Calculated properties

Calculations on Ag7MnTiV7O8F32 (P1) with r2SCAN meta-GGA yield a cell volume per atom of 13.0 Å³ per atom.
With r2SCAN meta-GGA, we obtain for KLa2Te3 (P-3m1) a compression modulus of 33 GPa.
With r2SCAN meta-GGA, we obtain for Pd₅Ba₂Ge₄ (Cmce, orthorhombic) a theoretical density of 7.84 g/cm³, an energy above the convex hull of competing phases of -6 meV atom⁻¹, an E_coh of 4.35 eV per atom and a density of states at the Fermi level of 0.37 per eV per atom.
Calculations on Ba (110) (Im3̄m, cubic) with r2SCAN+rVV10 yield a specific surface energy of 0.41 J/m².